HSE06 hybrid DFT run on monoclinic HfO2, interstitial He diffusion, neutral charge state (remark: this method missed its lab check) finished: E_m in the (1 0 0) plane = 1.71 eV